Computed values

RPBE//rev-vdW-DF2 predicts that CH3NCHCCH2(ads) → CH2CCHNCH2(ads) + H(ads) on Al/Cu-terminated θ-CuAl2(101) has a transition-state energy relative to the adsorbed reactant of 1.44 eV.
RPBE//rev-vdW-DF2 gives the reaction Al(CH3)2Cl* → Al(CH3)2* + Cl* on Al/Sc-terminated Al3Sc(111) precovered with 2.5 acac per nm² (2.03 nm² cell, acac: acetylacetonate) (remark: the barrier may be too high, as the path starts above the reactants' lowest state) a transition-state energy relative to the adsorbed reactant of 0.20 eV and an E_TS − E(gas-phase reactant) of -0.60 eV.
optB88-vdW//rev-vdW-DF2 predicts that Pt(CH2CHCH2)2* → Pt(CH2CHCH2)(CH2CHCH)* + H* on Si-terminated PtSi(011) (b < a < c) with 5.7 I nm⁻² preadsorbed (in-plane cell area 1.58 nm²) (remark: the same calculation in rev-vdW-DF2 missed its lab check on clean surfaces' barriers; the surface itself rearranges; the layer rearranges into a higher form than its reference, and a lower one may exist; an adsorbed state may be short-lived; only an estimate, as no saddle converged) has a transition-state energy relative to the adsorbed reactant of 1.13 eV.
RPBE//rev-vdW-DF2 predicts that the elementary step SiH2I2* → SiH2I* + I* on tetragonal WSi2(112) (Si termination) with N(CH3)2 pre-adsorbed at 4.0 per nm² (in-plane cell area 1.24 nm²) (remark: the barrier may be too high, as the path starts above the reactants' lowest state; the saddle has no imaginary mode on a rigid slab; the layer rearranges into a higher form than its reference, and a lower one may exist; the reactant is unbound in this method, so this means little) has a transition-state energy relative to the adsorbed reactant of 2.18 eV.
optB88-vdW//rev-vdW-DF2 predicts that the reaction IrF6* → IrF5* + F* on Si-terminated IrSi(011) (axes b < a < c) precovered with 7.6 Si per nm² (in-plane cell area 1.57 nm²) (remark: the same calculation in rev-vdW-DF2 missed its lab check on clean surfaces' barriers; the surface itself rearranges; an adsorbed state may be short-lived; it may split as it lands; further bonds break past the saddle) has a transition-state energy relative to the adsorbed reactant of 0.08 eV.
optB88-vdW//rev-vdW-DF2 predicts that (CH3)2NNH2(ads) → CH3N(CH2)NH2(ads) + H(ads) on Ru(0001) with 0.6 nm⁻² of preadsorbed para-cymene (1.59 nm² cell, cymene: p-cymene) (remark: the same calculation in rev-vdW-DF2 missed its lab check on clean surfaces' barriers) has a transition-state energy relative to the adsorbed reactant of 0.71 eV.
optB88-vdW//rev-vdW-DF2 predicts that SiH2I2* dissociation to SiHI2* and H* on Mo/Si-terminated t-MoSi2(110) (remark: the same calculation in rev-vdW-DF2 missed its lab check; it probably has a faster way to split) has a transition-state energy relative to the adsorbed reactant of 0.48 eV and an E_TS − E(gas-phase reactant) of -2.22 eV.
RPBE//rev-vdW-DF2 predicts that the reaction Mo(Cp)* → Mo(cyclo[CCHCHCHCH])* + H* on Si-terminated Mo5Si3(110) has a transition-state energy relative to the adsorbed reactant of 1.68 eV.
rev-vdW-DF2 predicts that the reaction Ni(CH2CHCH2)(Cp)* → Ni(CH2CCH2)(Cp)* + H* on Ni-terminated δ-Ni2Si(100) (axes b < a < c) precovered with 4.8 I per nm² (in-plane cell area 1.05 nm²) (remark: this method missed its lab check on clean surfaces' barriers; the barrier may be too high, as the path starts above the reactants' lowest state; the layer rearranges into a higher form than its reference, and a lower one may exist; a lower path may have been missed) has a transition-state energy relative to the adsorbed reactant of 1.12 eV.
RPBE//rev-vdW-DF2 gives the reaction Rh(acac)(cod)* → Rh(cod)* + acac* on Rh(111) precovered with 10.2 Si per nm² (1.57 nm² cell, acac: acetylacetonate, cod: 1,5-cyclooctadiene) (remark: a bond is so stretched that an adsorbate may be little more than its pieces; an adsorbed state may be short-lived; only an estimate, as no saddle converged) a transition-state energy relative to the adsorbed reactant of 0.24 eV.
r2SCAN+rVV10//rev-vdW-DF2 gives the formation of Mo(CO)4* and NH2* from Mo(NH2)(CO)4* on the Mo/N-terminated (001) facet of β-phase Mo2N (remark: the same calculation in rev-vdW-DF2 missed its lab check; a ligand is bound by another atom than usual) a transition-state energy relative to the adsorbed reactant of 0.89 eV.
rev-vdW-DF2 gives the surface reaction MoOF4_ads → MoOF3_ads + F_ads on Mo(110) with 14.3 × 10¹⁴ cm⁻² of preadsorbed Al (in-plane cell area 1.12 nm²) (remark: this method missed its lab check on clean surfaces' barriers; an adsorbed state may be short-lived; it may split as it lands) a transition-state energy relative to the adsorbed reactant of 0.22 eV.
rev-vdW-DF2 gives the elementary step cyclo[C(CH2CH3)(SiI2)CHCHCHCH]* → cyclo[C(CH2CH3)(SiI)CHCHCHCH]* + I* on the Co/Si-terminated CoSi2(110) surface (remark: this method missed its lab check) a transition-state energy relative to the adsorbed reactant of 0.08 eV.
r2SCAN+rVV10//rev-vdW-DF2 predicts that the reaction Ir(CH2CHCHCH2)(Cp)* → Ir(cyclo[CCHCHCHCH])(CH2CHCHCH2)* + H* on Ir(211) precovered with 7.7 CO per nm² (in-plane cell area 1.82 nm²) (remark: the same calculation in rev-vdW-DF2 missed its lab check on clean surfaces' barriers) has a transition-state energy relative to the adsorbed reactant of 1.08 eV, an E_TS − E(gas-phase reactant) of -2.37 eV and a ΔE_TS relative to the clean surface (gas-phase reference for both) of 2.44 eV.
r2SCAN+rVV10//rev-vdW-DF2 gives the elementary step SiCl4* → SiCl3* + Cl* on NiSi(111) (Ni/Si termination) precovered with 1.9 ethylcyclopentadienyl (EtCp) per nm² (in-plane cell area 1.54 nm²) (remark: the same calculation in rev-vdW-DF2 missed its lab check on clean surfaces' barriers) a transition-state energy relative to the adsorbed reactant of 0.61 eV and an E_TS − E(gas-phase reactant) of 0.14 eV.
rev-vdW-DF2 predicts that AlH3Cl(ads) → AlH2Cl(ads) + H(ads) on RuAl(110) with mixed Al/Ru termination (remark: this method missed its lab check) has a transition-state energy relative to the adsorbed reactant of 0.02 eV.